Relaxed structures from a DFT study of Na on Zn's site at the Zn core of the 30° Shockley partial in ZnSe (F-43m)

They can include metastable forms and reference structures, such as a clean host or a free molecule. Learned potentials proposed many of the starting structures, and made any amorphous part.

The defect in the perfect supercell (NaSe288Zn287, charge +1), relaxed in r2SCAN:
576
Lattice="20.8208 -19.63 0 20.8208 19.63 0 0 0 16.0279" pbc="T T T"
Se 20.821 -17.178 0
Zn 23.134 -16.363 0.001
Se 16.193 -13.899 0
Se 23.128 -13.91 0.002
Zn 18.508 -13.087 0.001
Zn 25.442 -13.094 0.003
Se 11.567 -10.631 -0.001
Se 18.503 -10.633 0.001
Se 25.432 -10.642 0.004
Zn 13.88 -9.814 0
Zn 20.818 -9.818 0.002
Zn 27.748 -9.822 0
Se 13.88 -7.361 0
Se 20.813 -7.364 0.001
Se 27.702 -7.369 0.025
Zn 30.022 -6.566 -0.001
Zn 9.256 -6.543 -0.001
Zn 16.193 -6.544 0.001
Zn 23.126 -6.546 0.002
Se 9.256 -4.09 0
Se 16.195 -4.09 0
Se 23.134 -4.092 0
Se 30.077 -4.095 0.004
Zn 4.628 -3.273 -0.001
Zn 11.568 -3.272 0
Zn 18.509 -3.275 0
Zn 32.384 -3.225 0.002
Se 4.629 -0.82 0
Se 11.569 -0.819 0.001
Se 18.51 -0.821 0
Se 25.45 -0.821 -0.001
Se 32.374 -0.765 0.02
Se 39.334 -0.817 -0.001
Zn 0.003 -0.003 0.001
Zn 6.941 -0.004 0.001
Zn 13.881 -0.001 0.001
Zn 20.823 -0.002 -0.001
Se 6.94 2.449 0.001
Se 13.881 2.452 0.001
Se 20.823 2.452 -0.001
Se 27.762 2.452 -0.001
Se 34.702 2.467 0
Zn 9.254 3.267 0.003
Zn 16.196 3.266 0
Zn 23.135 3.27 -0.001
Zn 30.072 3.277 -0.001
Zn 37.017 3.276 0
Se 9.253 5.718 0.002
Se 16.196 5.717 0
Se 23.135 5.724 -0.001
Se 30.073 5.731 -0.001
Zn 11.566 6.548 0.002
Zn 18.505 6.546 0.001
Zn 25.447 6.542 -0.001
Zn 32.387 6.545 0
Se 18.506 8.998 -0.002
Zn 13.901 9.798 0.04
Zn 20.818 9.816 -0.001
Zn 27.76 9.816 -0.001
Se 27.765 12.269 -0.001
Zn 16.216 13.069 0.036
Se 23.138 15.539 -0.001
Zn 18.502 16.354 -0.002
Se 13.983 12.196 0.163
Zn 19.663 -16.363 2.003
Se 19.66 -13.908 2.004
Se 26.604 -13.906 2.004
Zn 15.037 -13.086 2.005
Zn 21.974 -13.092 2.005
Se 15.035 -10.631 2.004
Se 21.969 -10.638 2.006
Se 28.918 -10.632 2.002
Zn 10.41 -9.814 2.003
Zn 17.349 -9.816 2.005
Zn 24.283 -9.821 2.007
Se 10.413 -7.361 2.002
Se 17.347 -7.362 2.004
Se 24.264 -7.367 2.013
Se 31.229 -7.356 2
Zn 33.565 -6.563 2.026
Zn 12.724 -6.543 2.003
Zn 19.66 -6.546 2.005
Zn 26.572 -6.545 2.022
Se 5.787 -4.09 2.003
Se 12.725 -4.09 2.003
Se 19.665 -4.092 2.003
Se 26.599 -4.09 2.007
Se 33.537 -4.093 1.998
Zn 8.099 -3.273 2.004
Zn 15.038 -3.273 2.004
Zn 21.979 -3.274 2.003
Zn 28.919 -3.278 1.997
Zn 35.851 -3.284 1.99
Se 1.161 -0.818 2.004
Se 8.099 -0.82 2.004
Se 15.039 -0.819 2.004
Se 21.979 -0.82 2.002
Se 28.914 -0.818 2.006
Se 35.855 -0.822 1.998
Zn 3.473 -0.001 2.004
Zn 10.411 -0.003 2.005
Zn 17.353 -0.005 2.003
Zn 24.293 -0.003 2.001
Zn 31.218 0.024 2.02
Zn 38.168 -0.005 2
Se 10.411 2.449 2.006
Se 17.354 2.448 2.003
Se 3.472 2.452 2.004
Se 24.292 2.451 2.002
Se 31.225 2.475 2.009
Se 38.17 2.451 2.002
Zn 5.785 3.27 2.004
Zn 12.723 3.268 2.005
Zn 19.665 3.27 2.003
Zn 26.605 3.269 2.002
Zn 33.544 3.276 2.005
Se 12.724 5.719 2.005
Se 19.666 5.723 2.002
Se 26.605 5.724 2.002
Se 33.543 5.731 2.004
Zn 8.097 6.545 2.003
Zn 15.046 6.512 2.018
Zn 21.978 6.542 2.002
Zn 28.916 6.546 2.002
Se 15.059 8.952 2.034
Se 21.98 8.996 2.001
Se 28.918 8.999 2.002
Zn 10.415 9.821 1.994
Zn 17.355 9.811 2.01
Zn 24.292 9.815 2.002
Se 17.401 12.263 2.031
Se 24.299 12.268 2.001
Zn 19.696 13.087 2.014
Zn 26.608 13.087 2.002
Se 19.671 15.541 2.002
Zn 21.981 16.359 2.003
Se 20.82 -17.179 4.006
Zn 23.134 -16.361 4.007
Se 16.191 -13.907 4.007
Se 23.133 -13.907 4.008
Zn 18.505 -13.09 4.008
Zn 25.447 -13.088 4.008
Se 11.566 -10.631 4.006
Se 18.503 -10.636 4.008
Se 25.446 -10.635 4.008
Zn 13.879 -9.815 4.007
Zn 20.816 -9.819 4.01
Zn 27.762 -9.816 4.006
Se 13.879 -7.361 4.007
Se 20.809 -7.365 4.011
Se 27.754 -7.362 4.01
Zn 9.257 -6.542 4.006
Zn 16.191 -6.544 4.007
Zn 23.119 -6.544 4.016
Zn 30.073 -6.548 4
Se 9.257 -4.089 4.007
Se 16.194 -4.091 4.007
Se 23.131 -4.09 4.009
Se 30.071 -4.09 4.005
Se 37.013 -4.093 4.002
Zn 4.63 -3.271 4.007
Zn 11.569 -3.272 4.007
Zn 18.508 -3.276 4.006
Zn 25.445 -3.272 4.008
Zn 32.388 -3.275 3.998
Se 4.63 -0.818 4.007
Se 11.569 -0.819 4.008
Se 18.51 -0.823 4.006
Se 25.444 -0.818 4.008
Se 32.384 -0.815 4.006
Se 39.327 -0.821 4.004
Zn 6.942 0 4.008
Zn 13.882 -0.003 4.008
Zn 20.822 -0.003 4.005
Zn 27.757 -0.002 4.007
Zn 34.7 -0.006 4.002
Se 13.882 2.45 4.009
Se 6.942 2.454 4.008
Se 20.823 2.451 4.005
Se 27.758 2.454 4.007
Se 34.7 2.452 4.005
Zn 9.255 3.274 4.008
Zn 16.199 3.255 4.012
Zn 23.135 3.269 4.005
Zn 30.067 3.281 4.012
Zn 37.013 3.268 4.006
Se 9.255 5.727 4.008
Se 16.206 5.704 4.018
Se 23.137 5.723 4.004
Se 30.071 5.734 4.008
Zn 11.569 6.547 4.007
Zn 18.513 6.537 4.01
Zn 25.448 6.542 4.005
Zn 32.386 6.545 4.008
Se 11.569 8.999 4.005
Se 18.52 8.988 4.011
Se 25.451 8.996 4.004
Zn 13.887 9.809 4.01
Zn 20.829 9.811 4.008
Zn 27.761 9.817 4.005
Se 13.889 12.261 4.04
Se 20.846 12.265 4.015
Se 27.767 12.27 4.004
Zn 16.199 13.08 4.006
Zn 23.152 13.087 4.009
Se 23.14 15.541 4.006
Zn 18.505 16.352 4.003
Zn 20.819 19.626 4.006
Zn 19.663 -16.362 6.01
Se 19.662 -13.907 6.01
Se 26.605 -13.905 6.011
Zn 15.035 -13.089 6.01
Zn 21.977 -13.09 6.011
Se 15.034 -10.634 6.01
Se 21.975 -10.635 6.011
Se 28.918 -10.632 6.012
Zn 10.41 -9.813 6.01
Zn 17.347 -9.818 6.011
Zn 24.29 -9.817 6.012
Se 10.412 -7.36 6.01
Se 17.343 -7.363 6.011
Se 24.285 -7.363 6.011
Se 31.223 -7.359 6.011
Zn 12.724 -6.543 6.01
Zn 19.654 -6.545 6.011
Zn 26.601 -6.545 6.011
Zn 33.537 -6.541 6.009
Se 5.789 -4.088 6.01
Se 12.725 -4.09 6.011
Se 19.662 -4.092 6.011
Se 26.601 -4.09 6.01
Se 33.539 -4.085 6.008
Zn 8.101 -3.27 6.01
Zn 15.038 -3.274 6.011
Zn 21.975 -3.272 6.011
Zn 28.918 -3.276 6.01
Zn 35.856 -3.28 6.008
Se 1.157 -0.82 6.009
Se 8.1 -0.817 6.01
Se 15.039 -0.821 6.011
Se 21.975 -0.818 6.011
Se 28.915 -0.819 6.009
Se 35.856 -0.821 6.008
Zn 3.47 -0.001 6.01
Zn 10.412 0.001 6.011
Zn 17.355 -0.012 6.012
Zn 24.288 0 6.01
Zn 31.229 -0.001 6.008
Zn 38.169 -0.006 6.009
Se 17.359 2.439 6.012
Se 3.471 2.453 6.01
Se 10.412 2.455 6.011
Se 24.289 2.454 6.01
Se 31.228 2.456 6.008
Se 38.17 2.451 6.009
Zn 5.784 3.272 6.011
Zn 12.726 3.272 6.011
Zn 19.669 3.265 6.011
Zn 26.601 3.272 6.01
Zn 33.543 3.269 6.009
Se 12.726 5.725 6.012
Se 19.673 5.717 6.011
Se 26.603 5.726 6.01
Se 33.542 5.725 6.009
Zn 8.098 6.545 6.012
Zn 15.042 6.535 6.012
Zn 21.983 6.539 6.011
Zn 28.913 6.55 6.009
Se 15.047 8.986 6.012
Se 21.988 8.991 6.01
Se 28.917 9.002 6.009
Zn 10.414 9.817 6.012
Zn 17.357 9.81 6.011
Zn 24.298 9.813 6.01
Se 17.365 12.264 6.008
Se 24.309 12.266 6.009
Zn 19.674 13.085 6.009
Zn 26.617 13.089 6.01
Se 19.666 15.539 6.008
Zn 21.978 16.356 6.009
Se 20.82 -17.178 8.013
Zn 23.134 -16.361 8.014
Se 16.192 -13.906 8.012
Se 23.133 -13.907 8.014
Zn 18.505 -13.09 8.013
Zn 25.448 -13.088 8.015
Se 11.566 -10.631 8.013
Se 18.503 -10.635 8.013
Se 25.446 -10.634 8.015
Zn 13.879 -9.815 8.013
Zn 20.817 -9.819 8.013
Zn 27.762 -9.816 8.018
Se 13.879 -7.361 8.014
Se 20.809 -7.364 8.012
Se 27.754 -7.361 8.013
Zn 9.257 -6.542 8.014
Zn 16.191 -6.544 8.015
Zn 23.12 -6.544 8.007
Zn 30.074 -6.547 8.022
Se 9.257 -4.089 8.014
Se 16.194 -4.091 8.015
Se 23.131 -4.09 8.013
Se 30.072 -4.089 8.013
Se 37.013 -4.093 8.014
Zn 4.631 -3.271 8.013
Zn 11.569 -3.272 8.014
Zn 18.508 -3.276 8.016
Zn 25.445 -3.272 8.013
Zn 32.388 -3.274 8.018
Se 4.63 -0.817 8.012
Se 11.569 -0.819 8.014
Se 18.51 -0.823 8.017
Se 25.444 -0.817 8.012
Se 32.384 -0.814 8.009
Se 39.327 -0.821 8.013
Zn 6.942 0.001 8.014
Zn 13.882 -0.002 8.014
Zn 20.822 -0.003 8.017
Zn 27.758 -0.002 8.011
Zn 34.7 -0.005 8.014
Se 6.942 2.454 8.014
Se 13.882 2.451 8.014
Se 20.823 2.451 8.017
Se 27.759 2.455 8.011
Se 34.7 2.453 8.012
Zn 9.255 3.274 8.015
Zn 16.199 3.256 8.012
Zn 23.136 3.269 8.016
Zn 30.067 3.281 8.005
Zn 37.014 3.268 8.012
Se 9.255 5.727 8.016
Se 16.206 5.705 8.007
Se 23.137 5.723 8.016
Se 30.071 5.734 8.01
Zn 11.569 6.547 8.017
Zn 18.514 6.537 8.013
Zn 25.448 6.542 8.015
Zn 32.386 6.545 8.011
Se 11.568 9 8.018
Se 18.52 8.989 8.009
Se 25.451 8.996 8.015
Zn 13.887 9.81 8.014
Zn 20.829 9.812 8.012
Zn 27.762 9.817 8.014
Se 13.89 12.262 7.978
Se 20.847 12.265 8.002
Se 27.767 12.27 8.015
Zn 16.2 13.08 8.01
Zn 23.153 13.088 8.009
Se 23.14 15.541 8.011
Zn 18.505 16.353 8.014
Zn 20.819 19.627 8.013
Zn 19.663 -16.362 10.016
Se 19.661 -13.907 10.016
Se 26.605 -13.906 10.018
Zn 15.037 -13.085 10.015
Zn 21.974 -13.091 10.016
Se 15.035 -10.631 10.016
Se 21.97 -10.637 10.016
Se 28.918 -10.631 10.021
Zn 10.41 -9.814 10.017
Zn 17.349 -9.816 10.016
Zn 24.284 -9.82 10.016
Se 10.413 -7.36 10.018
Se 17.347 -7.362 10.018
Se 24.265 -7.366 10.01
Se 31.23 -7.354 10.021
Zn 33.565 -6.561 9.992
Zn 12.724 -6.543 10.018
Zn 19.661 -6.546 10.018
Zn 26.573 -6.545 10.001
Se 5.787 -4.09 10.016
Se 12.725 -4.089 10.018
Se 19.665 -4.092 10.019
Se 26.6 -4.089 10.013
Se 33.537 -4.091 10.018
Zn 8.099 -3.272 10.017
Zn 15.038 -3.272 10.018
Zn 21.979 -3.274 10.019
Zn 28.919 -3.276 10.022
Zn 35.852 -3.283 10.026
Se 1.162 -0.817 10.014
Se 8.099 -0.819 10.017
Se 15.039 -0.819 10.018
Se 21.979 -0.82 10.019
Se 28.914 -0.816 10.012
Se 35.856 -0.821 10.018
Zn 3.474 0 10.016
Zn 10.411 -0.002 10.017
Zn 17.353 -0.005 10.02
Zn 24.293 -0.003 10.02
Zn 31.218 0.026 9.996
Zn 38.169 -0.005 10.018
Se 17.354 2.448 10.02
Se 3.472 2.453 10.016
Se 10.411 2.45 10.017
Se 24.292 2.452 10.019
Se 31.225 2.477 10.008
Se 38.17 2.452 10.016
Zn 5.785 3.271 10.018
Zn 12.723 3.269 10.018
Zn 19.666 3.27 10.02
Zn 26.605 3.27 10.018
Zn 33.544 3.277 10.012
Se 12.724 5.72 10.019
Se 19.666 5.723 10.02
Se 26.605 5.724 10.018
Se 33.544 5.732 10.014
Zn 8.098 6.546 10.021
Zn 15.046 6.514 10.008
Zn 21.978 6.543 10.019
Zn 28.916 6.546 10.016
Se 15.058 8.955 9.99
Se 21.981 8.996 10.019
Se 28.919 8.999 10.017
Zn 10.415 9.823 10.03
Zn 17.355 9.811 10.011
Zn 24.292 9.815 10.018
Se 17.403 12.263 9.985
Se 24.299 12.268 10.017
Zn 19.698 13.087 10.003
Zn 26.609 13.087 10.018
Se 19.672 15.542 10.015
Zn 21.982 16.359 10.016
Se 13.987 12.196 11.85
Se 20.822 -17.178 12.019
Zn 23.135 -16.363 12.02
Se 16.193 -13.899 12.019
Se 23.129 -13.909 12.02
Zn 18.508 -13.086 12.02
Zn 25.442 -13.093 12.02
Se 11.567 -10.63 12.02
Se 18.504 -10.632 12.02
Se 25.433 -10.641 12.019
Zn 13.88 -9.814 12.02
Zn 20.818 -9.818 12.021
Zn 27.749 -9.821 12.024
Se 13.88 -7.36 12.021
Se 20.813 -7.364 12.021
Se 27.704 -7.368 11.998
Zn 30.024 -6.564 12.022
Zn 9.256 -6.543 12.021
Zn 16.193 -6.544 12.021
Zn 23.127 -6.546 12.021
Se 9.256 -4.089 12.021
Se 16.195 -4.09 12.021
Se 23.135 -4.092 12.021
Se 30.078 -4.093 12.015
Se 37.018 -4.092 12.024
Zn 4.629 -3.273 12.02
Zn 11.568 -3.272 12.021
Zn 18.509 -3.275 12.022
Zn 25.451 -3.277 12.023
Zn 32.385 -3.22 12.016
Se 4.629 -0.82 12.02
Se 11.569 -0.819 12.021
Se 18.51 -0.821 12.022
Se 25.45 -0.821 12.021
Se 32.374 -0.761 11.995
Se 39.334 -0.817 12.018
Zn 0.004 -0.003 12.018
Zn 6.941 -0.003 12.02
Zn 13.881 -0.001 12.022
Zn 20.823 -0.002 12.022
Zn 27.765 -0.005 12.021
Zn 34.701 0.01 12.019
Se 6.941 2.449 12.021
Se 13.881 2.452 12.022
Se 20.823 2.452 12.023
Se 27.762 2.452 12.02
Se 34.702 2.469 12.017
Zn 9.254 3.267 12.021
Zn 16.196 3.267 12.024
Zn 23.136 3.27 12.022
Zn 30.072 3.277 12.019
Zn 37.017 3.277 12.018
Se 9.253 5.718 12.022
Se 16.196 5.718 12.024
Se 23.136 5.724 12.022
Se 30.073 5.732 12.02
Zn 11.565 6.549 12.023
Zn 18.505 6.546 12.022
Zn 25.448 6.542 12.021
Zn 32.387 6.546 12.019
Se 11.568 8.996 12.029
Se 18.506 8.998 12.022
Se 25.45 8.996 12.021
Zn 13.9 9.797 11.989
Zn 20.818 9.816 12.021
Zn 27.761 9.816 12.021
Se 20.831 12.269 12.02
Se 27.765 12.269 12.021
Zn 16.219 13.069 11.98
Zn 23.14 13.086 12.021
Se 23.138 15.54 12.019
Zn 18.503 16.354 12.018
Zn 19.675 -16.351 14.024
Se 19.665 -13.899 14.024
Se 26.585 -13.926 14.025
Zn 15.038 -13.085 14.024
Zn 21.979 -13.088 14.025
Se 28.873 -10.68 14.026
Se 15.036 -10.631 14.024
Se 21.971 -10.635 14.025
Zn 10.41 -9.814 14.024
Zn 17.35 -9.816 14.025
Zn 24.285 -9.819 14.025
Zn 31.178 -9.834 14.027
Se 10.412 -7.36 14.024
Se 17.347 -7.362 14.025
Se 24.276 -7.365 14.025
Se 31.02 -7.437 14.025
Zn 26.594 -6.552 14.025
Zn 12.725 -6.543 14.024
Zn 19.661 -6.546 14.025
Na 33.532 -6.526 14.02
Se 5.787 -4.09 14.024
Se 12.725 -4.089 14.024
Se 19.665 -4.092 14.025
Se 26.608 -4.094 14.024
Se 33.545 -3.85 14.021
Zn 8.098 -3.273 14.024
Zn 15.038 -3.273 14.025
Zn 21.979 -3.275 14.025
Zn 28.931 -3.284 14.024
Zn 35.863 -3.219 14.022
Se 1.157 -0.822 14.023
Se 8.099 -0.819 14.024
Se 15.039 -0.819 14.025
Se 21.98 -0.82 14.025
Se 28.922 -0.822 14.023
Se 35.887 -0.761 14.022
Zn 3.469 -0.008 14.024
Zn 10.411 -0.002 14.025
Zn 17.353 -0.004 14.025
Zn 24.294 -0.004 14.024
Zn 31.232 0.009 14.023
Zn 38.197 0.025 14.022
Se 3.464 2.445 14.024
Se 17.354 2.448 14.025
Se 10.411 2.451 14.025
Se 24.293 2.451 14.024
Se 31.229 2.468 14.023
Se 38.181 2.476 14.023
Zn 5.777 3.255 14.025
Zn 12.723 3.272 14.026
Zn 19.665 3.272 14.025
Zn 26.605 3.269 14.024
Zn 33.545 3.276 14.023
Se 12.724 5.724 14.026
Se 19.664 5.725 14.025
Se 26.605 5.724 14.024
Se 33.544 5.732 14.023
Zn 8.077 6.51 14.026
Zn 15.037 6.548 14.027
Zn 21.976 6.544 14.024
Zn 28.916 6.546 14.023
Se 15.032 8.994 14.027
Se 21.978 8.997 14.024
Se 28.918 8.999 14.023
Zn 17.338 9.823 14.025
Zn 24.29 9.814 14.024
Se 17.353 12.275 14.022
Se 24.298 12.267 14.023
Zn 19.66 13.083 14.023
Zn 26.608 13.087 14.024
Se 19.666 15.539 14.022
Zn 21.977 16.354 14.023
Se 37.017 -4.092 16.019
Zn 25.451 -3.278 16.026
Zn 27.765 -0.005 16.025
Zn 34.701 0.009 16.025
Se 11.569 8.995 16.023
Se 25.449 8.996 16.026
Se 20.83 12.269 16.025
Zn 23.14 13.086 16.025
